Relaxed structures from a DFT study of SiH(CH3)3 adsorbed on Ir(111) precovered with 1.9 hfac per nm²

They can include metastable forms and reference structures, such as a clean host or a free molecule. Learned potentials proposed many of the starting structures, and made any amorphous part.

A slab (C18F18H13Ir150O6Si), relaxed in rev-vdW-DF2 with the first 100 atoms held:
206
Lattice="13.643 0 0 -6.8215 11.8152 0 0 0 32.5" pbc="T T F"
Ir 1.364 0.788 6
Ir 4.093 0.788 6
Ir 6.821 0.788 6
Ir 9.55 0.788 6
Ir 12.279 0.788 6
Ir 0 3.151 6
Ir 2.729 3.151 6
Ir 5.457 3.151 6
Ir 8.186 3.151 6
Ir 10.914 3.151 6
Ir -1.364 5.514 6
Ir 1.364 5.514 6
Ir 4.093 5.514 6
Ir 6.822 5.514 6
Ir 9.55 5.514 6
Ir -2.729 7.877 6
Ir 0 7.877 6
Ir 2.729 7.877 6
Ir 5.457 7.877 6
Ir 8.186 7.877 6
Ir -4.093 10.24 6
Ir -1.364 10.24 6
Ir 1.364 10.24 6
Ir 4.093 10.24 6
Ir 6.822 10.24 6
Ir 0 0 8.228
Ir 2.729 0 8.228
Ir 5.457 0 8.228
Ir 8.186 0 8.228
Ir 10.914 0 8.228
Ir -1.364 2.363 8.228
Ir 1.364 2.363 8.228
Ir 4.093 2.363 8.228
Ir 6.822 2.363 8.228
Ir 9.55 2.363 8.228
Ir -2.729 4.726 8.228
Ir 0 4.726 8.228
Ir 2.729 4.726 8.228
Ir 5.457 4.726 8.228
Ir 8.186 4.726 8.228
Ir -4.093 7.089 8.228
Ir -1.364 7.089 8.228
Ir 1.364 7.089 8.228
Ir 4.093 7.089 8.228
Ir 6.821 7.089 8.228
Ir -5.457 9.452 8.228
Ir -2.729 9.452 8.228
Ir 0 9.452 8.228
Ir 2.729 9.452 8.228
Ir 5.457 9.452 8.228
Ir 0 1.575 10.456
Ir 2.729 1.575 10.456
Ir 5.457 1.575 10.456
Ir 8.186 1.575 10.456
Ir 10.914 1.575 10.456
Ir -1.364 3.938 10.456
Ir 1.364 3.938 10.456
Ir 4.093 3.938 10.456
Ir 6.822 3.938 10.456
Ir 9.55 3.938 10.456
Ir -2.729 6.301 10.456
Ir 0 6.301 10.456
Ir 2.729 6.301 10.456
Ir 5.457 6.301 10.456
Ir 8.186 6.301 10.456
Ir -4.093 8.665 10.456
Ir -1.364 8.665 10.456
Ir 1.364 8.665 10.456
Ir 4.093 8.665 10.456
Ir 6.821 8.665 10.456
Ir -5.457 11.027 10.456
Ir -2.729 11.027 10.456
Ir 0 11.027 10.456
Ir 2.729 11.027 10.456
Ir 5.457 11.027 10.456
Ir 1.364 0.788 12.684
Ir 4.093 0.788 12.684
Ir 6.821 0.788 12.684
Ir 9.55 0.788 12.684
Ir 12.279 0.788 12.684
Ir 0 3.151 12.684
Ir 2.729 3.151 12.684
Ir 5.457 3.151 12.684
Ir 8.186 3.151 12.684
Ir 10.914 3.151 12.684
Ir -1.364 5.514 12.684
Ir 1.364 5.514 12.684
Ir 4.093 5.514 12.684
Ir 6.822 5.514 12.684
Ir 9.55 5.514 12.684
Ir -2.729 7.877 12.684
Ir 0 7.877 12.684
Ir 2.729 7.877 12.684
Ir 5.457 7.877 12.684
Ir 8.186 7.877 12.684
Ir -4.093 10.24 12.684
Ir -1.364 10.24 12.684
Ir 1.364 10.24 12.684
Ir 4.093 10.24 12.684
Ir 6.822 10.24 12.684
Ir 2.712 0.017 14.93
Ir 5.455 0.025 14.897
Ir -1.365 2.364 14.902
Ir 1.382 2.363 14.927
Ir 4.09 2.378 14.901
Ir 6.816 2.367 14.913
Ir 9.556 2.368 14.895
Ir -2.733 4.734 14.901
Ir 2.719 4.708 14.895
Ir 8.191 4.725 14.885
Ir -4.083 7.083 14.906
Ir -1.372 7.076 14.89
Ir 1.33 7.059 14.927
Ir 4.084 7.087 14.871
Ir 6.823 7.089 14.893
Ir 0.007 9.449 14.874
Ir -5.463 9.482 14.91
Ir -2.736 9.456 14.877
Ir 2.751 9.453 14.937
Ir 5.468 9.456 14.893
Ir 1.384 11.813 14.909
Ir 6.821 11.811 14.897
Ir -0.018 4.718 14.966
Ir 5.447 4.752 14.959
Ir 4.112 11.791 14.955
Ir 0.01 1.564 17.048
Ir 2.709 6.281 17.038
Ir -1.363 8.709 17.04
Ir -2.723 10.997 17.046
Ir 5.494 1.547 17.07
Ir 10.91 1.538 17.065
Ir 8.204 1.596 17.065
Ir -1.381 3.854 17.085
Ir 1.359 3.908 17.13
Ir 6.854 3.949 17.069
Ir 5.428 6.315 17.132
Ir 8.173 6.282 17.05
Ir 1.327 8.65 17.059
Ir 4.038 8.607 17.067
Ir 6.865 8.626 17.112
Ir -4.098 8.673 17.055
Ir -5.439 11.017 17.131
Ir -0.005 11.005 17.053
Ir 2.803 1.56 17.24
Ir 9.543 3.927 17.197
Ir 4.085 3.964 17.171
Ir -0.039 6.29 17.157
Ir -2.774 6.382 17.24
Ir 2.686 11.007 17.212
Ir 5.455 10.997 17.301
O 4.907 7.758 18.831
O 5.118 1.525 19.013
O -1.93 3.569 19.021
C 6.043 8.601 19.04
H 2.737 11.066 18.975
C 10.48 4.166 19.134
O -0.605 6.136 19.145
O -5.855 11.075 19.118
C 3.806 1.923 19.152
O 1.482 4.098 19.218
C -3.085 5.654 19.235
C 5.575 10.019 19.234
C 3.819 3.482 19.257
C -1.891 6.484 19.28
C 6.461 11.151 19.274
H 1.236 8.19 19.484
H -0.433 11.093 19.48
H 9.683 6.115 19.702
F -0.165 1.656 19.797
H 4.701 3.786 19.841
C 2.605 4.092 19.774
H 4.64 10.122 19.793
F -1.175 8.708 19.899
F 9.385 2.242 20.106
F 7.198 6.765 20.087
C 12.884 0.504 20.179
F 11.552 0.722 20.194
C -2.037 7.704 20.211
F -3.274 8.233 20.236
H 2.878 8.227 20.192
H 7.19 0.653 20.275
C 9.67 3.554 20.292
C 6.779 8.044 20.265
C 1.863 8.643 20.274
Si 1.881 10.504 20.292
C 0.244 11.377 20.305
F -3.444 11.668 20.277
C 3.352 1.191 20.433
F 8.493 4.199 20.472
F 7.841 8.786 20.614
F 2.125 1.559 20.848
F 3.598 5.851 20.987
C 2.681 4.855 21.119
H 1.433 8.312 21.237
H -0.28 11.117 21.242
F 5.927 8.031 21.333
F 13.267 0.247 21.452
F 4.212 1.483 21.451
F 10.365 3.646 21.454
F 1.508 5.398 21.458
F -1.73 7.311 21.473
C 2.876 11.057 21.776
H 9.782 0.331 21.862
H 3.875 10.608 21.854
F 3.092 4.049 22.117
H 2.285 10.691 22.636

A slab (C18F18H13Ir150O6Si), relaxed in rev-vdW-DF2 with the first 100 atoms held:
206
Lattice="13.643 0 0 -6.8215 11.8152 0 0 0 32.5" pbc="T T F"
Ir 1.364 0.788 6
Ir 4.093 0.788 6
Ir 6.821 0.788 6
Ir 9.55 0.788 6
Ir 12.279 0.788 6
Ir 0 3.151 6
Ir 2.729 3.151 6
Ir 5.457 3.151 6
Ir 8.186 3.151 6
Ir 10.914 3.151 6
Ir -1.364 5.514 6
Ir 1.364 5.514 6
Ir 4.093 5.514 6
Ir 6.822 5.514 6
Ir 9.55 5.514 6
Ir -2.729 7.877 6
Ir 0 7.877 6
Ir 2.729 7.877 6
Ir 5.457 7.877 6
Ir 8.186 7.877 6
Ir -4.093 10.24 6
Ir -1.364 10.24 6
Ir 1.364 10.24 6
Ir 4.093 10.24 6
Ir 6.822 10.24 6
Ir 0 0 8.228
Ir 2.729 0 8.228
Ir 5.457 0 8.228
Ir 8.186 0 8.228
Ir 10.914 0 8.228
Ir -1.364 2.363 8.228
Ir 1.364 2.363 8.228
Ir 4.093 2.363 8.228
Ir 6.822 2.363 8.228
Ir 9.55 2.363 8.228
Ir -2.729 4.726 8.228
Ir 0 4.726 8.228
Ir 2.729 4.726 8.228
Ir 5.457 4.726 8.228
Ir 8.186 4.726 8.228
Ir -4.093 7.089 8.228
Ir -1.364 7.089 8.228
Ir 1.364 7.089 8.228
Ir 4.093 7.089 8.228
Ir 6.821 7.089 8.228
Ir -5.457 9.452 8.228
Ir -2.729 9.452 8.228
Ir 0 9.452 8.228
Ir 2.729 9.452 8.228
Ir 5.457 9.452 8.228
Ir 0 1.575 10.456
Ir 2.729 1.575 10.456
Ir 5.457 1.575 10.456
Ir 8.186 1.575 10.456
Ir 10.914 1.575 10.456
Ir -1.364 3.938 10.456
Ir 1.364 3.938 10.456
Ir 4.093 3.938 10.456
Ir 6.822 3.938 10.456
Ir 9.55 3.938 10.456
Ir -2.729 6.301 10.456
Ir 0 6.301 10.456
Ir 2.729 6.301 10.456
Ir 5.457 6.301 10.456
Ir 8.186 6.301 10.456
Ir -4.093 8.665 10.456
Ir -1.364 8.665 10.456
Ir 1.364 8.665 10.456
Ir 4.093 8.665 10.456
Ir 6.821 8.665 10.456
Ir -5.457 11.027 10.456
Ir -2.729 11.027 10.456
Ir 0 11.027 10.456
Ir 2.729 11.027 10.456
Ir 5.457 11.027 10.456
Ir 1.364 0.788 12.684
Ir 4.093 0.788 12.684
Ir 6.821 0.788 12.684
Ir 9.55 0.788 12.684
Ir 12.279 0.788 12.684
Ir 0 3.151 12.684
Ir 2.729 3.151 12.684
Ir 5.457 3.151 12.684
Ir 8.186 3.151 12.684
Ir 10.914 3.151 12.684
Ir -1.364 5.514 12.684
Ir 1.364 5.514 12.684
Ir 4.093 5.514 12.684
Ir 6.822 5.514 12.684
Ir 9.55 5.514 12.684
Ir -2.729 7.877 12.684
Ir 0 7.877 12.684
Ir 2.729 7.877 12.684
Ir 5.457 7.877 12.684
Ir 8.186 7.877 12.684
Ir -4.093 10.24 12.684
Ir -1.364 10.24 12.684
Ir 1.364 10.24 12.684
Ir 4.093 10.24 12.684
Ir 6.822 10.24 12.684
Ir 0.002 0 14.891
Ir 2.724 0.004 14.883
Ir 5.46 0.006 14.901
Ir 8.17 0.01 14.917
Ir 10.914 0 14.89
Ir -1.363 2.363 14.89
Ir 1.368 2.379 14.902
Ir 4.1 2.379 14.932
Ir 6.813 2.363 14.912
Ir 9.534 2.357 14.903
Ir 0.018 4.735 14.916
Ir 2.732 4.734 14.913
Ir 8.168 4.725 14.931
Ir 10.914 4.719 14.883
Ir -1.35 7.081 14.906
Ir 1.368 7.083 14.901
Ir 4.104 7.073 14.931
Ir 6.825 7.082 14.913
Ir 9.543 7.089 14.901
Ir -2.743 9.443 14.907
Ir 5.471 9.441 14.901
Ir 8.185 9.432 14.918
Ir 0 9.468 14.907
Ir 2.737 9.455 14.884
Ir 5.457 4.725 14.979
Ir -2.717 6.277 17.047
Ir -1.366 8.663 17.048
Ir 1.379 8.689 17.047
Ir -2.757 11.028 17.049
Ir 2.697 1.527 17.061
Ir 5.436 1.531 17.149
Ir -0.011 1.571 17.083
Ir 10.923 1.568 17.078
Ir -1.354 3.917 17.072
Ir 4.082 3.888 17.111
Ir 9.606 3.94 17.062
Ir 6.868 3.958 17.111
Ir -0.035 6.299 17.127
Ir 2.701 6.34 17.15
Ir 5.418 6.331 17.113
Ir -4.081 8.697 17.13
Ir 4.066 8.718 17.064
Ir -5.482 11.03 17.076
Ir 0.015 11 17.131
Ir 2.74 11.049 17.072
Ir 5.456 11.04 17.077
Ir 8.192 1.597 17.2
Ir 1.38 3.922 17.198
Ir 8.23 6.307 17.154
Ir 6.797 8.66 17.195
O 7.208 3.573 19.048
O 3.586 3.791 19.05
O 5.577 6.828 19.049
C 7.413 2.206 19.114
C 2.299 4.293 19.117
C 6.66 7.687 19.115
C 6.009 1.549 19.232
C 2.43 5.838 19.234
O 0.129 6.583 19.212
C 7.928 6.795 19.235
O -3.91 8.405 19.212
O -0.312 10.998 19.212
C 5.933 0.183 19.712
C 1.283 6.585 19.712
C 9.154 7.407 19.711
H 5.336 2.222 19.785
H 7.678 5.878 19.788
H 3.348 6.086 19.787
H 12.321 1.821 20.017
H 13.173 0.251 20.093
H 11.393 0.308 20.237
F 1.604 2.255 20.157
F 9.53 2.612 20.153
F 5.257 9.318 20.17
C 8.363 1.95 20.3
C 1.604 3.597 20.304
C 6.415 8.636 20.304
F 8.648 0.633 20.459
C 12.328 0.83 20.499
F 0.318 4.003 20.455
F 7.416 9.539 20.456
F 3.833 0.428 20.784
F 9.975 5.458 20.786
F 2.539 8.29 20.779
C -3.793 6.796 20.953
C 1.459 7.492 20.956
C -1.762 11.699 20.956
F -2.577 7.317 21.145
F 0.387 8.265 21.161
F -1.903 10.384 21.157
F 7.798 2.38 21.456
F 2.253 3.879 21.459
F 6.333 7.929 21.459
F 5.616 0.436 22.055
F 1.669 6.737 22.054
F 9.102 7.013 22.055
Si 12.493 1.015 22.375
H 11.245 3.178 22.501
H 0.213 1.568 22.667
H 10.186 1.81 22.914
H 6.314 10.474 22.916
H 4.546 10.674 22.924
C 11.203 2.213 23.029
C 5.497 11.153 23.202
H 11.365 2.408 24.1
H 5.516 11.254 24.298

A slab (C18F18H13Ir150O6Si), relaxed in rev-vdW-DF2 with the first 100 atoms held:
206
Lattice="13.643 0 0 -6.8215 11.8152 0 0 0 32.5" pbc="T T F"
Ir 1.364 0.788 6
Ir 4.093 0.788 6
Ir 6.821 0.788 6
Ir 9.55 0.788 6
Ir 12.279 0.788 6
Ir 0 3.151 6
Ir 2.729 3.151 6
Ir 5.457 3.151 6
Ir 8.186 3.151 6
Ir 10.914 3.151 6
Ir -1.364 5.514 6
Ir 1.364 5.514 6
Ir 4.093 5.514 6
Ir 6.822 5.514 6
Ir 9.55 5.514 6
Ir -2.729 7.877 6
Ir 0 7.877 6
Ir 2.729 7.877 6
Ir 5.457 7.877 6
Ir 8.186 7.877 6
Ir -4.093 10.24 6
Ir -1.364 10.24 6
Ir 1.364 10.24 6
Ir 4.093 10.24 6
Ir 6.822 10.24 6
Ir 0 0 8.228
Ir 2.729 0 8.228
Ir 5.457 0 8.228
Ir 8.186 0 8.228
Ir 10.914 0 8.228
Ir -1.364 2.363 8.228
Ir 1.364 2.363 8.228
Ir 4.093 2.363 8.228
Ir 6.822 2.363 8.228
Ir 9.55 2.363 8.228
Ir -2.729 4.726 8.228
Ir 0 4.726 8.228
Ir 2.729 4.726 8.228
Ir 5.457 4.726 8.228
Ir 8.186 4.726 8.228
Ir -4.093 7.089 8.228
Ir -1.364 7.089 8.228
Ir 1.364 7.089 8.228
Ir 4.093 7.089 8.228
Ir 6.821 7.089 8.228
Ir -5.457 9.452 8.228
Ir -2.729 9.452 8.228
Ir 0 9.452 8.228
Ir 2.729 9.452 8.228
Ir 5.457 9.452 8.228
Ir 0 1.575 10.456
Ir 2.729 1.575 10.456
Ir 5.457 1.575 10.456
Ir 8.186 1.575 10.456
Ir 10.914 1.575 10.456
Ir -1.364 3.938 10.456
Ir 1.364 3.938 10.456
Ir 4.093 3.938 10.456
Ir 6.822 3.938 10.456
Ir 9.55 3.938 10.456
Ir -2.729 6.301 10.456
Ir 0 6.301 10.456
Ir 2.729 6.301 10.456
Ir 5.457 6.301 10.456
Ir 8.186 6.301 10.456
Ir -4.093 8.665 10.456
Ir -1.364 8.665 10.456
Ir 1.364 8.665 10.456
Ir 4.093 8.665 10.456
Ir 6.821 8.665 10.456
Ir -5.457 11.027 10.456
Ir -2.729 11.027 10.456
Ir 0 11.027 10.456
Ir 2.729 11.027 10.456
Ir 5.457 11.027 10.456
Ir 1.364 0.788 12.684
Ir 4.093 0.788 12.684
Ir 6.821 0.788 12.684
Ir 9.55 0.788 12.684
Ir 12.279 0.788 12.684
Ir 0 3.151 12.684
Ir 2.729 3.151 12.684
Ir 5.457 3.151 12.684
Ir 8.186 3.151 12.684
Ir 10.914 3.151 12.684
Ir -1.364 5.514 12.684
Ir 1.364 5.514 12.684
Ir 4.093 5.514 12.684
Ir 6.822 5.514 12.684
Ir 9.55 5.514 12.684
Ir -2.729 7.877 12.684
Ir 0 7.877 12.684
Ir 2.729 7.877 12.684
Ir 5.457 7.877 12.684
Ir 8.186 7.877 12.684
Ir -4.093 10.24 12.684
Ir -1.364 10.24 12.684
Ir 1.364 10.24 12.684
Ir 4.093 10.24 12.684
Ir 6.822 10.24 12.684
Ir -0.001 0.008 14.917
Ir 8.194 0 14.916
Ir 10.898 0.009 14.929
Ir 1.358 2.356 14.894
Ir 4.102 2.361 14.901
Ir 6.805 2.363 14.932
Ir 9.542 2.365 14.898
Ir 12.27 2.358 14.923
Ir 0 4.718 14.883
Ir 2.747 4.717 14.895
Ir 5.457 4.72 14.903
Ir 8.171 4.715 14.927
Ir 10.9 4.707 14.919
Ir -1.365 7.077 14.869
Ir 1.381 7.083 14.875
Ir 4.12 7.084 14.916
Ir 6.817 7.093 14.917
Ir 9.544 7.097 14.908
Ir -5.45 9.446 14.903
Ir -2.738 9.448 14.898
Ir 0.005 9.454 14.881
Ir 2.741 9.465 14.899
Ir 5.471 9.457 14.908
Ir -4.092 11.792 14.94
Ir -1.396 11.809 14.959
Ir 2.724 1.604 17.045
Ir 1.383 3.979 17.044
Ir 8.202 6.302 17.047
Ir -1.315 8.636 17.034
Ir -0.006 1.6 17.127
Ir 5.466 1.563 17.131
Ir 8.176 1.561 17.067
Ir 9.528 3.947 17.101
Ir -1.32 3.971 17.127
Ir -2.697 6.308 17.052
Ir 0.018 6.305 17.054
Ir 2.725 6.309 17.054
Ir 5.465 6.353 17.119
Ir 1.367 8.644 17.057
Ir 4.096 8.671 17.06
Ir 0.003 10.992 17.065
Ir 5.415 11.049 17.058
Ir -5.503 11.093 17.077
Ir 10.897 1.619 17.212
Ir 4.056 3.92 17.18
Ir 6.8 3.977 17.206
Ir 6.823 8.731 17.211
Ir -2.76 10.99 17.165
Ir 2.699 11.012 17.24
Ir -4.043 8.584 17.256
O 9.747 3.523 19.047
O 5.766 5.943 19.048
O -5.931 10.839 19.013
H 2.749 10.849 19.022
C 10.812 2.659 19.097
C 6.03 4.597 19.126
O 5.242 1.537 19.195
O 0.202 1.896 19.218
C -1.552 3.547 19.205
C -4.861 8.71 19.246
C 7.517 9.485 19.155
O -3.088 10.512 19.166
C 4.638 3.868 19.252
C -3.501 9.239 19.279
H 1.298 7.959 19.426
H -0.345 10.829 19.525
C -0.374 2.894 19.724
H 8.667 7.726 19.708
C 4.726 2.52 19.784
H -1.81 4.451 19.77
H 3.982 4.502 19.863
F -1.26 8.521 19.872
H 2.946 7.949 20.122
F 5.315 9.702 20.078
F -2.869 7.095 20.236
C -2.575 8.417 20.202
C 1.932 8.362 20.235
F 9.357 1.269 20.347
C 10.612 1.773 20.328
F 8.034 5.197 20.293
C 6.572 9.256 20.345
F 11.49 0.746 20.387
C 6.933 4.424 20.364
Si 1.953 10.225 20.372
C 0.285 11.045 20.407
H 7.198 0.318 20.503
F 7.313 3.139 20.551
F 1.49 4.024 20.628
F 6.482 7.963 20.701
F 3.056 1.387 20.996
C 0.313 3.446 20.994
C 4.166 2.135 21.174
H 1.508 7.986 21.185
H -0.27 10.67 21.285
F 7.01 9.947 21.429
F 10.765 2.487 21.478
F 6.259 4.798 21.488
F -2.696 8.892 21.465
F -0.423 4.391 21.609
H 4.002 10.492 21.829
F 5.064 1.401 21.861
F 0.57 2.467 21.873
F 3.846 3.209 21.918
C 2.921 10.633 21.922
H 2.719 11.643 22.294
H 2.554 9.911 22.673

A slab (C18F18H13Ir150O6Si), relaxed in rev-vdW-DF2 with the first 100 atoms held:
206
Lattice="13.643 0 0 -6.8215 11.8152 0 0 0 32.5" pbc="T T F"
Ir 1.364 0.788 6
Ir 4.093 0.788 6
Ir 6.821 0.788 6
Ir 9.55 0.788 6
Ir 12.279 0.788 6
Ir 0 3.151 6
Ir 2.729 3.151 6
Ir 5.457 3.151 6
Ir 8.186 3.151 6
Ir 10.914 3.151 6
Ir -1.364 5.514 6
Ir 1.364 5.514 6
Ir 4.093 5.514 6
Ir 6.822 5.514 6
Ir 9.55 5.514 6
Ir -2.729 7.877 6
Ir 0 7.877 6
Ir 2.729 7.877 6
Ir 5.457 7.877 6
Ir 8.186 7.877 6
Ir -4.093 10.24 6
Ir -1.364 10.24 6
Ir 1.364 10.24 6
Ir 4.093 10.24 6
Ir 6.822 10.24 6
Ir 0 0 8.228
Ir 2.729 0 8.228
Ir 5.457 0 8.228
Ir 8.186 0 8.228
Ir 10.914 0 8.228
Ir -1.364 2.363 8.228
Ir 1.364 2.363 8.228
Ir 4.093 2.363 8.228
Ir 6.822 2.363 8.228
Ir 9.55 2.363 8.228
Ir -2.729 4.726 8.228
Ir 0 4.726 8.228
Ir 2.729 4.726 8.228
Ir 5.457 4.726 8.228
Ir 8.186 4.726 8.228
Ir -4.093 7.089 8.228
Ir -1.364 7.089 8.228
Ir 1.364 7.089 8.228
Ir 4.093 7.089 8.228
Ir 6.821 7.089 8.228
Ir -5.457 9.452 8.228
Ir -2.729 9.452 8.228
Ir 0 9.452 8.228
Ir 2.729 9.452 8.228
Ir 5.457 9.452 8.228
Ir 0 1.575 10.456
Ir 2.729 1.575 10.456
Ir 5.457 1.575 10.456
Ir 8.186 1.575 10.456
Ir 10.914 1.575 10.456
Ir -1.364 3.938 10.456
Ir 1.364 3.938 10.456
Ir 4.093 3.938 10.456
Ir 6.822 3.938 10.456
Ir 9.55 3.938 10.456
Ir -2.729 6.301 10.456
Ir 0 6.301 10.456
Ir 2.729 6.301 10.456
Ir 5.457 6.301 10.456
Ir 8.186 6.301 10.456
Ir -4.093 8.665 10.456
Ir -1.364 8.665 10.456
Ir 1.364 8.665 10.456
Ir 4.093 8.665 10.456
Ir 6.821 8.665 10.456
Ir -5.457 11.027 10.456
Ir -2.729 11.027 10.456
Ir 0 11.027 10.456
Ir 2.729 11.027 10.456
Ir 5.457 11.027 10.456
Ir 1.364 0.788 12.684
Ir 4.093 0.788 12.684
Ir 6.821 0.788 12.684
Ir 9.55 0.788 12.684
Ir 12.279 0.788 12.684
Ir 0 3.151 12.684
Ir 2.729 3.151 12.684
Ir 5.457 3.151 12.684
Ir 8.186 3.151 12.684
Ir 10.914 3.151 12.684
Ir -1.364 5.514 12.684
Ir 1.364 5.514 12.684
Ir 4.093 5.514 12.684
Ir 6.822 5.514 12.684
Ir 9.55 5.514 12.684
Ir -2.729 7.877 12.684
Ir 0 7.877 12.684
Ir 2.729 7.877 12.684
Ir 5.457 7.877 12.684
Ir 8.186 7.877 12.684
Ir -4.093 10.24 12.684
Ir -1.364 10.24 12.684
Ir 1.364 10.24 12.684
Ir 4.093 10.24 12.684
Ir 6.822 10.24 12.684
Ir 0.002 0 14.891
Ir 2.724 0.004 14.883
Ir 5.46 0.006 14.901
Ir 8.17 0.01 14.917
Ir 10.914 0 14.889
Ir -1.363 2.362 14.89
Ir 1.368 2.379 14.902
Ir 4.1 2.379 14.932
Ir 6.813 2.363 14.912
Ir 9.534 2.357 14.903
Ir 0.018 4.734 14.916
Ir 2.732 4.734 14.913
Ir 8.168 4.725 14.931
Ir 10.914 4.719 14.883
Ir -1.35 7.081 14.906
Ir 1.368 7.083 14.901
Ir 4.104 7.073 14.931
Ir 6.825 7.082 14.913
Ir 9.543 7.089 14.901
Ir -2.743 9.443 14.907
Ir 5.471 9.441 14.902
Ir 8.185 9.432 14.918
Ir 0 9.468 14.907
Ir 2.737 9.455 14.884
Ir 5.457 4.725 14.978
Ir -2.718 6.278 17.047
Ir -1.366 8.663 17.048
Ir 1.379 8.689 17.047
Ir -2.757 11.028 17.049
Ir 2.698 1.526 17.061
Ir 5.437 1.532 17.149
Ir -0.011 1.571 17.082
Ir 10.923 1.569 17.078
Ir -1.354 3.917 17.072
Ir 4.082 3.888 17.111
Ir 9.606 3.94 17.062
Ir 6.868 3.958 17.111
Ir -0.035 6.299 17.126
Ir 2.701 6.34 17.15
Ir 5.418 6.33 17.111
Ir -4.081 8.697 17.131
Ir 4.067 8.718 17.064
Ir -5.482 11.03 17.076
Ir 0.015 11.001 17.131
Ir 2.74 11.049 17.071
Ir 5.457 11.039 17.076
Ir 8.193 1.598 17.202
Ir 1.38 3.923 17.196
Ir 8.231 6.308 17.154
Ir 6.797 8.658 17.196
O 7.212 3.575 19.049
O 3.582 3.788 19.05
O 5.58 6.818 19.048
C 7.415 2.208 19.116
C 2.296 4.293 19.115
C 6.66 7.681 19.116
C 6.009 1.552 19.232
C 2.428 5.837 19.234
O 0.128 6.582 19.211
C 7.931 6.794 19.235
O -3.912 8.41 19.214
O -0.315 11 19.213
C 5.931 0.186 19.711
C 1.282 6.585 19.711
C 9.152 7.413 19.716
H 5.337 2.226 19.783
H 7.685 5.876 19.789
H 3.346 6.083 19.788
H 13.12 0.194 19.984
H 11.339 0.323 20.076
H 12.349 1.79 20.218
F 1.589 2.255 20.152
F 9.529 2.61 20.17
F 5.244 9.305 20.153
C 8.359 1.95 20.307
C 1.598 3.597 20.3
C 6.403 8.631 20.303
F 8.64 0.632 20.464
C 12.285 0.72 20.476
F 0.315 4.008 20.459
F 7.401 9.539 20.459
F 3.82 0.423 20.765
F 10.03 5.478 20.762
F 2.543 8.283 20.782
C -3.799 6.806 20.961
C 1.458 7.492 20.954
C -1.77 11.705 20.952
F -2.61 7.371 21.193
F 0.389 8.271 21.153
F -1.903 10.392 21.165
F 7.788 2.379 21.46
F 2.252 3.87 21.457
F 6.316 7.928 21.458
F 5.593 0.458 22.05
F 1.658 6.735 22.053
F 9.065 6.962 22.05
Si 12.37 0.471 22.35
H 1.213 0.238 22.432
H 5.216 10.854 22.642
H 10.084 1.312 22.918
H 0.718 1.891 22.866
H 11.272 2.636 22.921
C 0.46 0.827 22.978
C 11.113 1.581 23.196
H 0.543 0.574 24.046
H 11.194 1.502 24.291
